Formula  Space group  Functional  Result
AlAcO₃  Pm3̄m, #221  a calculation of effective masses (r²SCAN on HSE06's structure, without spin-orbit coupling)  mean hole mass 1.46 mₑ; hole mass in the lightest direction 1.46 mₑ; hole mass in the heaviest direction 1.46 mₑ; density-of-states mass of the holes 6.66 mₑ; holes' distance to the next band at their edge 0.00 eV; holes' least distance to the next band, among the states near their edge 0.00 eV
CaSmAlO4  I4mm  r²SCAN+rVV10, averaged at 300 K  mean hole mass 1.25 mₑ
AgGaSeS  Cc  r²SCAN+rVV10, averaged at 300 K  mean hole mass 0.63 mₑ
TcLi₂I₆  R3̄, #148  r²SCAN+rVV10, without spin-orbit coupling, averaged at 300 K, over all directions  mean hole mass 1.35 mₑ